DFT results

Q: What does HSE06-D3(BJ)//r²SCAN+rVV10 give for (dimethylamino)trimethylsilane adsorbed on SiO2 (amorphous, Si-CH3 surface density 4.1/nm²) (surface cell area 1.45 nm²) (remark: not checked against measurements; one patch of a glass that a learned potential made; the slab may have a lower form)?
A: The molecular adsorption energy (negative if bound) is -0.72 eV.